Simulation summary

With r²SCAN+rVV10, we obtain for orthorhombic MnCuP (space group Pnma) a mean atomic volume of 13.3 Å³ per atom. With r2SCAN, we obtain for orthorhombic Cs2RhH5 (space group Fmm2) a mean atomic volume of 23.3 Å³ per atom. With PBE, we obtain for cubic FeNbO4 (space group F-43m) a total magnetic moment per atom of 0.00 μB per atom. With r²SCAN+rVV10, we obtain for monoclinic CuVO(PO4) (space group Cc) a total magnetic moment per atom of 0.12 μB per atom. Calculations on monoclinic U3P3S (space group C2) with the free ion's multiplets yield a theoretical free-ion effective moment per f ion at 300 K of 3.7 μ_B. Calculations on trigonal LaTiTaO6 (space group P312) with r2SCAN yield a ΔEf of -3.46 eV atom⁻¹. With r2SCAN, we obtain for tetragonal Ca2CuO2Cl2 (space group I4/mmm) a mass density of 3.63 g/cc, a signed distance to the hull of all other phases (positive above) of -1 meV atom⁻¹ and an energy of cohesion of 4.67 eV atom⁻¹. With r2SCAN, we obtain for tetragonal HgFe2S4 (space group I-42m) a ΔEf of -0.40 eV atom⁻¹. With r2SCAN, we obtain for trigonal Cd2Os(CN)6 (space group P-31m) a mean atomic volume of 15.5 Å³ per atom. Calculations on monoclinic Fe3O4 (space group P2_1/m) with r²SCAN+U yield a largest local moment of 3.91 μ_B, a saturation magnetization of 0.00 T and a ferromagnetic stabilization energy relative to the lowest competing magnetic order of -160 meV per magnetic atom. In experiments on Fe3O4 (Fd-3m), the ordered moment is 3.82 μB (for Fe, A site, polarized neutron diffraction). In experiments on Fe3O4 (magnetite, Fd-3m), the saturation magnetisation is 0.603 T (298 K). With r2SCAN, we obtain for tetragonal YTl (space group P4/mmm) (no spin) a ΔEf of -0.46 eV atom⁻¹. With r2SCAN, we obtain for monoclinic CsAgCl2 (space group C2/c) a calculated energy band gap of 3.10 eV. In experiments on CsAgCl2 (Cmcm), the optical gap is 4.38 eV (powder, indirect, microcrystals grown with NaCl additive (Na/Ag = 0.5), Tauc plot).